DFT results

When SrRuN3 [Cmcm] is calculated with PBEsol, the formation energy is -0.3 eV/atom.
We ran MS-B86bl on SrMnO3 [R-3c] (remark: not the ground state) and found that its formation energy is -2.2 eV/atom.
When InHf3Bi5 [P6/mmm] is calculated with HSE06 (remark: doubtful: it includes the strain energy of another functional's geometry), the formation energy is -0.1 eV/atom.
When CdSnBr6 [R-3] is calculated with vdW-DF-cx, the formation energy is -0.9 eV/atom.
We ran BEEF-vdW on IrNi12Ga3 [P4/mmm] (remark: doubtful: it includes the strain energy of another functional's geometry) and found that its formation energy is -0.2 eV/atom.
When VRu2Ga [Pm-3m] is calculated with BLYP (remark: doubtful: it includes the strain energy of another functional's geometry), the formation energy is -0.3 eV/atom.
When Ag3TlGa2Se6 [C2/m] is calculated with r2SCAN, the formation energy is -0.3 eV/atom.
We ran LDA on VPtS3Se [P3m1] (spins ferromagnetic) (remark: doubtful: it includes the strain energy of another functional's geometry) and found that its formation energy is -0.6 eV/atom.
When HfTi2Pt4Sb4 [Ama2] is calculated with MS2 (remark: doubtful: it includes the strain energy of another functional's geometry), the formation energy is -0.8 eV/atom.
We ran LDA on TaSn2Pt2Se10 [C2/m] (remark: doubtful: it includes the strain energy of another functional's geometry) and found that its formation energy is -0.4 eV/atom.
When Rb3ClBr2 [P-3m1] is calculated with SevenNet-l3i5 (machine-learned potential), the formation energy is -1.9 eV/atom.
We ran LDA on MnCu4Hg5 [P4/mmm] and found that its formation energy is 0.2 eV/atom.
When HgClI [P2_1/m] is calculated with rev-vdW-DF2, the formation energy is -0.6 eV/atom.
When V4GaC2As [P-6m2] is calculated with RPA@r²SCAN, the formation energy is -0.6 eV/atom.
We ran BLYP on YLuGe2O7 [C2] (remark: doubtful: it includes the strain energy of another functional's geometry) and found that its formation energy is -2.5 eV/atom.
When NbAs2 [C2/m] is calculated with SevenNet-l3i5+D3(BJ) (machine-learned potential), the formation energy is -0.6 eV/atom.